HSE06 hybrid DFT predicts that the point defect Pdᵢ in ordered Mg₀.₂₅Zn₀.₇₅Se (space group P4̄3m) (ordered phase of the alloy) (remark: a lower state may be missing; less sure for a partly filled d or f shell; a charge may not be stable; the host's gap may be too narrow; this method missed its lab check) has an ε(2+/1+) − E_v of 0.05 eV and an E_c − ε(2+/1+) of 2.59 eV.